Au4 Ti1 [#12], Bi incorporated on the Ti sublattice (BiTi), 1/6 substitution by TM -> average DOS within approximately ±0.4 eV of the Fermi level 0.553 states/eV per atom
Ba1 Se3 Si1 [#12], In incorporated on the Si sublattice (InSi), 1/8 substitution by LDA (remark: doubtful: it includes the strain energy of another functional's geometry) -> substitution energy 1.32 eV
Ba3 Mg1 O1 [#221], Li incorporated on the Mg sublattice (LiMg), 1/8 substitution by HSE06 -> average DOS within approximately ±0.4 eV of the Fermi level 0.744 states/eV per atom
S2 Si1 Te3 Y6 [#12] by r²SCAN+SOC -> average DOS within approximately ±0.4 eV of the Fermi level 0.366 states/eV per atom
(010)-oriented ordered CdS0.2Te0.8 surface [#8], slab thickness = 9.0 Å by PET-OMat-S+D3(BJ) (machine-learned potential) -> surface energy per unit area 0.37 J m⁻²
O2 Pu2 S1 [#164], neutral O monovacancy (VO), 30 atoms per supercell, pure elements as reference by r2SCAN (remark: doubtful: it includes the strain energy of another functional's geometry) -> energy of formation 5.75 eV
B2 Cr1 Mg2 Mn1 Y4 [#139] by PBEsol (remark: doubtful: the cell and its end members may not have kept one structure) -> ΔE_mix vs. P4/mmm MgY2CrB and P4/mmm MgY2MnB -4.960 meV per atom
Sr4PtAg [P4/mmm] by r²SCAN+SOC -> average DOS within approximately ±0.4 eV of the Fermi level 0.651 states/eV per atom
(11-20)-oriented Co1 Ni2 Pt1 Si5 surface [#156], slab thickness = 7.5 Å by r2SCAN -> average DOS within approximately ±0.2 eV of the Fermi level 0.423 states/eV per atom
Ru4 Ta1 Ti3 [#229] by HSE06 -> average DOS within approximately ±0.4 eV of the Fermi level 0.308 states/eV per atom
Bi1 K1 Se1 Te1 [#160] by HISS+SOC -> calculated band gap E_g 1.12 eV
In1 Si1 Te3 [#162], two-dimensional crystal, 1-layer slab by r²SCAN+D3(BJ) -> hole eff. mass (directional harmonic avg.) 0.341 m_0
Ag1 Ba1 Sb1 [#194], Cd incorporated on the Ag sublattice (CdAg), 1/8 substitution by r2SCAN -> substitution energy 0.60 eV
Pt2 Sc1 Si1 [#63] by PET-OMAD-S (machine-learned potential) -> formation enthalpy -1.19 eV/atom
(10-10)-oriented Ag1 Pd1 Zr1 surface [#194], slab thickness = 12.3 Å by r2SCAN -> average DOS within approximately ±0.2 eV of the Fermi level 0.731 states/eV per atom
Ge1 Ni1 Ti1 [#129], neutral Ti-on-Ni antisite defect (TiNi), simulation box of 24 atoms by PBEsol -> average DOS within approximately ±0.4 eV of the Fermi level 0.646 states/eV per atom
ordered GeSe0.25Te0.75 [#8], neutral native Te interstitial (Te_i), 24 atoms per supercell, pure elements as reference by PET-OMat-S (machine-learned potential) -> energy of formation 1.89 eV
Ga2 Mg2 S2 Se3 [#164], two-dimensional crystal, N = 2 layers by rVV10 -> cleaving energy 0.33 J m⁻²
Au1 Bi1 Sr2 [#123], neutral Sr monovacancy (VSr), 32 atoms per supercell, pure elements as reference by r²SCAN+SOC (remark: doubtful: it includes the strain energy of another functional's geometry) -> energy of formation 2.25 eV
As2 Ni4 Y1 [#136] by PBEsol+DMFT -> largest local d moment surviving at long times in the paramagnet 0.100 Bohr magnetons, maximum short-time (τ = 0) d-shell moment 1.002 Bohr magnetons, quasi-particle mass in units of the bare band mass 1.459
Hf3Zn2 [P4/mmm], (110) surface, 6.8 Å film by r2SCAN -> E_vac − E_F 4.22 eV
Cu1 Ir1 Ru1 [#129] by PBEsol -> lowest zone-centre optic mode frequency (negative when imaginary) 81.75 cm^-1
Fe1 O12 Sc4 V3 [#2] by GAM -> net magnetization 0.50 μ_B/atom
Ni1 Pd5 [#155], Co incorporated on the Pd sublattice (CoPd) (next to 3 Ni and 9 Pd), 1/20 substitution by r2SCAN -> lattice parameter along the a axis 4.715 angstrom, unit cell dimension c 13.42 angstrom, average distance from the dopant site to its 12 nearest neighbors 2.678 angstrom, relative change in volume per atom -0.717 %
LuY2Fe9 [R-3m] by N12 -> net magnetization 1.43 μ_B/atom
Ga1 Nb5 Sn2 [#15], neutral Nb monovacancy (VNb) (15-fold site), 32 atoms per supercell, pure elements as reference by r2SCAN -> energy of formation 2.28 eV
Al5 Fe1 Ru4 [#123] by HSE06 -> net magnetization 0.28 μ_B/atom
Mo2 Se8 Ta1 W1 [#8], Bi incorporated on the Mo sublattice (BiMo) (site 1 of 2), 1/4 substitution by PET-OMAD-S (machine-learned potential) (remark: doubtful: it includes the strain energy of another functional's geometry) -> substitution energy 4.66 eV
(010)-oriented Bi1 Ca1 Rh1 surface [#62], slab thickness = 4.7 Å by rev-vdW-DF2 -> E_vac − E_F 3.28 eV
Ir8 Mg5 Nb2 Pb1 [#123], two solute atoms far from each other by r²SCAN+SOC (remark: doubtful: it includes the strain energy of another functional's geometry) -> E(pair) − E(isolated defects) 0.682 eV
Ag1 Ga5 Mg4 [#123] by BEEF-vdW (remark: doubtful) -> average DOS within approximately ±0.2 eV of the Fermi level 0.316 states/eV per atom
SbSe2 [C2/m], Bi substituting for Sb, 1 in 12 by LDA -> calculated maximum gap around the Fermi energy 0.525 eV, calculated ε(lowest unoccupied) − ε(highest occupied) 0.525 eV